Simulation summary

unsupported monolayer h-BN, one impact of a neutral 5 eV F atom, incident along the normal, on a line that passes 0.71 Å from B at the top and 0.73 Å from N at the top, slab at 0 K | r2SCAN molecular dynamics (remark: not checked against measurements; one trajectory, not a mean) | relaxed depth of the F that stays below the host's highest atom, negative above it -1.9 Å | number of lost slab bonds between the atoms that remain, after relaxing 0.00